α-Sn<sub>2</sub>Hg<sub>3</sub>K<sub>2</sub>S<sub>8</sub>, on the r2SCAN+rVV10 structure by PBEsol-1/2 -> calculated minimum direct band gap 2.83 eV
δ-cesium lead iodide [Pnma], on the r2SCAN+rVV10 structure by HSE06 hybrid DFT -> calculated minimum direct band gap 3.25 eV
potassium trihydrogen selenite [Pbcn] by HSE06 hybrid DFT -> calculated minimum direct band gap 6.44 eV [measured: optical gap 4.88 eV (single crystal, 293 K, optical absorption edge)]
cubic indium arsenide [F-43m], on the r2SCAN+rVV10 structure by PBEsol-1/2 -> calculated minimum direct band gap 0.79 eV [measured: band gap 0.36 eV (sphalerite, at Γ)]
gamma-tin nitride, on the r2SCAN structure by CAM-B3LYP -> calculated minimum direct band gap 4.47 eV [measured: band gap 1.6 eV (γ, spinel, direct, approximate)]
RbPSe<sub>6</sub> [Pca2<sub>1</sub>], on the r2SCAN+rVV10 structure by PBE0 -> calculated minimum direct band gap 3.35 eV
matlockite-type bismuth oxyiodide by HSE06 hybrid DFT -> calculated minimum direct band gap 2.73 eV [measured: smallest direct gap 1.94 eV (298 K, optical absorption)]
Pb<sub>4</sub>V<sub>2</sub>O<sub>21</sub>Se<sub>6</sub> [Fdd2], on the HSE06 structure by HSE06 with spin-orbit coupling -> calculated minimum direct band gap 3.74 eV